Calculated properties

beta-ZrSi (No. 63), Bi replacing Si, 1 in 12 by r2SCAN+rVV10 => density of states within about 0.4 eV of the Fermi energy 0.384 states/eV per atom
Zn4LaMg8 (No. 139), neutral Mg-site vacancy (12-fold site), 52-atom cell by r²SCAN => density of states within about 0.4 eV of the Fermi energy 0.383 states/eV per atom
NiSc2Mg (No. 123), neutral Sc on the Ni site, 32-atom cell by GGA-PBEsol => density of states within about 0.4 eV of the Fermi energy 0.930 states/eV per atom
CuIr3 (No. 123), neutral Cu-site vacancy, 32-atom cell by mBEEF => density of states within about 0.4 eV of the Fermi energy 0.826 states/eV per atom
ordered HfGa0.5Al1.5 (No. 166), neutral Al on the Ga site, 24-atom cell by rev-vdW-DF2 => density of states within about 0.4 eV of the Fermi energy 0.366 states/eV per atom
Ba3In2Ge2 (Immm) by DFT-LDA => density of states within about 0.4 eV of the Fermi energy 0.448 states/eV per atom
CuPt3Sc2Si4 (No. 115) by DFT-LDA => density of states within about 0.4 eV of the Fermi energy 0.458 states/eV per atom
Ga2S2Te, Bi substituting for Te in a sheet, 1 in 12 by rev-vdW-DF2 => density of states within about 0.4 eV of the Fermi energy 0.236 states/eV per atom
NiPt2Ge4 (No. 166) by MS-PBEl => density of states within about 0.4 eV of the Fermi energy 0.362 states/eV per atom
ScPt4Al3 (R-3m) by optB88-vdW => density of states within about 0.4 eV of the Fermi energy 0.320 states/eV per atom
TaTiHf2N (No. 123), neutral Ta on the Ti site, 30-atom cell by r²SCAN => density of states within about 0.4 eV of the Fermi energy 0.631 states/eV per atom
Ni4Co2FeMn (No. 99), neutral Fe-site vacancy, 32-atom cell by GGA-PBEsol => density of states within about 0.4 eV of the Fermi energy 1.271 states/eV per atom, spin polarisation near the Fermi level -7.32 %, total spin magnetic moment of the cell 39.23 Bohr magnetons, maximum local spin moment 2.842 Bohr magnetons
NiCo4Fe3B4 (No. 38), Cr replacing Fe (next to 4 B, 6 Co, 4 Fe and 1 Ni), 1 in 9 by r²SCAN => density of states within about 0.4 eV of the Fermi energy 0.609 states/eV per atom, spin polarisation near the Fermi level -48.40 %, total spin magnetic moment of the cell 37.33 Bohr magnetons, maximum local spin moment 2.588 Bohr magnetons
MoTiTe4 (No. 164) by r2SCAN-L => density of states within about 0.4 eV of the Fermi energy 0.339 states/eV per atom
CrPd6In (P4/mmm) by r²SCAN => density of states within about 0.4 eV of the Fermi energy 0.891 states/eV per atom, maximum local spin moment 3.510 Bohr magnetons
Hf2Ti3Si4 (P21/c) by GGA-PBEsol => density of states within about 0.4 eV of the Fermi energy 0.594 states/eV per atom, G_VRH 110.1 GPa, isotropic Young's modulus in the Voigt–Reuss–Hill (VRH) scheme 268.4 GPa, Poisson's ratio (Hill) 0.219